Crystal & Space group & System & Method & Remark & Volume [Å³ per atom] \\
\hline
In3AlO6 & P-6m2 & +1.6% uniaxial strain along [11-20] & r2SCAN meta-GGA & - & 12 \\
CsKAgSb & P2$_{1}$/m & (001) plane strained biaxially by -3.6% & MACE-MPA-0 (machine-learned potential) & - & 39 \\
famatinite In$_{0.25}$Ga$_{0.75}$As & - & - & r2SCAN meta-GGA & - & 24 \\
Fe$_{4}$AlGe$_{3}$ & Im$\bar{3}$m & - & HSE06 hybrid DFT & - & 11 \\
ScAgZn$_{2}$ & Fm$\bar{3}$m & - & HSE03 & - & 17 \\
TiRh$_{2}$ & Cmmm & (001) plane strained biaxially by +1% & DFT-LDA & - & 14 \\
Hf2AuCu & P4/mmm & - & WC & - & 18 \\
Ga$_{2}$AlP$_{2}$As & P3m1 & - & MS0 & - & 21 \\
InGa$_{2}$As$_{2}$Sb & Cm & - & r2SCAN meta-GGA & - & 27 \\
ordered Ba$_{0.5}$Sr$_{0.5}$SnN$_{2}$ & I$\bar{4}$ & +0.5% strain applied along the [110] axis & r2SCAN meta-GGA & - & 18 \\
ordered FrMnBr$_{0.5}$Cl$_{2.5}$ & Amm2 & - & r2SCAN+rVV10 & not the ground state & 29 \\
Au2HgSnSSe3 & Cm & - & DFT (PBEsol) & - & 26 \\
Sr$_{2}$LaAl$_{9}$ & R$\bar{3}$m & - & PET-OMat-S (machine-learned potential) & - & 22 \\
TiMo$_{5}$ & P2/m & - & HSE06 hybrid DFT & - & 15 \\
Na2ZnSnSTe3 & Cm & - & HISS & - & 33 \\
NbRhCo$_{2}$Ni$_{2}$ & Imm2 & - & PET-OMat-S (machine-learned potential) & - & 12 \\